We ran r2SCAN + dilute-defect thermodynamics on Si1 Zr1 (space group Cmcm) (0.2 at.% Si-rich) (remark: this method missed its lab check on diffusion in compounds) and found that its c-axis effective activation energy for diffusion mediated by Si vacancies at 300 °C, E_f + Em is 4.71 eV, its total effective activation energy Qc for diffusion parallel to the c axis by the Zr antisite/vacancy defect pair at 300 °C, sum of formation and migration terms is 13.29 eV, its effective Ea of diffusion by the divacancy mechanism at 300 °C, c direction, sum of formation and migration energies is 5.95 eV and its Q_eff (Si interstitial, ∥ c, 300 °C), formation plus migration is 4.94 eV. We ran r2SCAN ΔSCF on r2SCAN+rVV10 geometries on a surface W atom (bonded to 10 W, and to C of the adsorbate; 0.1 Å above the adsorbate-free surface's top heavy atom; one of 2 alike) beside reacted CO2 (split into CO (on W) and O (on W)) on pristine tungsten (110) substrate (adsorbed at an areal density of 0.88/nm²) (remark: its lab check passed, but had no case like this; other products may be lower) and found that its BE(W 4f7/2) relative to the Fermi edge with single-line experimental calibration is 31.23 eV, its W 4f7/2 binding energy shift relative to the substrate peak is -0.16 eV, its W 4f7/2 XPS shift due to initial-state effects, measured from the substrate's own peak is -0.12 eV and its W 4f7/2 core-level shift from the substrate line (final-state part only) is -0.04 eV. When P_In in ordered In0.75Al0.25As (space group P-43m) (atomically ordered alloy) is calculated with DD-RSH-CAM, the E_ZPL (hole capture, initial charge +1) is 0.71 eV, the dFC (hole capture, initial charge state +1) is 0.24 eV, the mean energy of the phonons coupled to hole capture by a centre of charge +1 is 24 meV, the Huang–Rhys factor (lower bound) for hole capture in the +1 charge state is 10.0, the classical barrier for nonradiative hole capture in charge state +1 is 0.23 eV and the free-to-bound emission peak (radiative hole capture, initial q = +1) is 0.47 eV. We ran LAK on r2SCAN geometries on an O atom (neighbours Ga at 1.84 Å (which has 5 O), In at 2.08 Å (6 O), In at 2.25 Å (6 O); 2.83 Å from the defect) at interstitial H (charge 0; as H on metal; nearest metals In at 2.1 Å, Ga at 2.7 Å, In at 2.8 Å, In at 3.2 Å and Ga at 3.2 Å) in amorphous indium gallium oxide with an atomic In:Ga ratio of 2:1 (remark: a learned potential made the glass; the structure isn't a minimum in HSE06; this form is never the stable one in HSE06) and found that its s-projected atomic spin population (PAW sphere) is 0.002 electrons and its np↑ − np↓ within the atomic PAW sphere is 0.036 electrons. When an O atom (bonded to H and O; donating an H bond to N) of intact adsorbed H2O2 on clean (10-10)-oriented AlN surface (adsorbed at an areal density of 1.08/nm²) is calculated with PBEsol ΔSCF on r2SCAN+rVV10 geometries (remark: its lab check passed, but had no case like this; at best metastable, as a reacted form is lower; less sure, as electrons probably drifted into a level that the hole pulls down), the O 1s XPS peak position on a binding-energy scale zeroed at the adsorbate-free surface's vacuum level and calibrated with one measured line is 537.16 eV. We ran r2SCAN-D4//ωB97X-D3(BJ) on the gas-phase dissociative ionization e⁻ + Ti(OMe)4(OH2) → Ti(OMe)4 + H2O⁺ + 2 e⁻ (remark: not checked against measurements) and found that its minimum energy thermochemically required for the reaction at 0 K is 12.71 eV. We ran r2SCAN-D4//ωB97X-D3(BJ) on dissociative electron attachment to gas-phase VO(OH)2 yielding V(OH)2⁻ + O (remark: not checked against measurements; a ground state's spin is unsure) and found that its minimum energy thermochemically required for the reaction at 0 K is 6.38 eV. We ran DD-RSH-CAM on Zn_i in zinc-blende GaAs (remark: a lower state may be missing; spin-orbit coupling matters here, and is left out; this method missed its lab check) and found that its (+/2+) charge transition level above the VBM is 1.05 eV, its (+/2+) charge transition level below the CBM is 0.53 eV, its (0/+) charge transition level above the VBM is 1.30 eV and its (0/+) charge transition level below the CBM is 0.27 eV. We ran ωB97M-V//ωB97X-D3(BJ) on gaseous RuFCl⁻ (anion of: chlorofluororuthenium) and found that its ground state multiplicity M is 4. When gaseous SiH2(NH3) is calculated with PBE0-D3(BJ), the molecular dipole is 5.34 D, the E_HOMO is -5.29 eV, the calculated HOMO/LUMO gap, ΔEH-L is 4.21 eV, the zero point energy is 141.7 kJ mol⁻¹, the molar entropy under standard conditions of pressure, 298 K is 267 J/(mol K) and the harmonic wavenumber of the most intense infrared absorption is 1997 cm^-1. When H_N in Al7 B1 N8 (space group Cm) (chemically ordered alloy, host site 2a with 1 B/3 Al coordination, d_avg = 1.83 Å, in the growth limit that most favors the defect, μ_H = -0.71 eV and μ_N = -2.75 eV vs. the elements) is calculated with r2SCAN with HSE06 band edges (remark: the host itself is unstable; the chemical potentials are unsure; not checked against measurements), the E_form at the VBM (q = +2) is -3.46 eV, the E_form at the VBM (q = +1) is 0.00 eV, the E_form at the VBM (q = 0) is 2.48 eV, the E_form at the VBM (q = -1) is 7.12 eV, the E_form at the VBM (q = -2) is 12.07 eV and the energy of defect formation with the Fermi level at the gap centre is 1.62 eV. We ran transition-state theory on CCSD(T)//PBE0-D3(BJ) on the gas-phase reaction Rh(Me-amd)(C2H4)2 + NH3 → Rh(NH2)(C2H4)2 + HMe-amd (Me-amd: N,N'-dimethylacetamidinato) (remark: not checked against measurements; the saddle lies below the separated products; the barrier from the reactants' complex may be much higher) and found that its log10 k_eff (s⁻¹) per molecule at 100 Pa co-reactant pressure and 200 °C is -6.9, its log10 k_eff (s⁻¹) per molecule at 100 Pa co-reactant pressure and 300 °C is -4.1 and its log10 k_eff (s⁻¹) per molecule at 100 Pa co-reactant pressure and 400 °C is -2.2.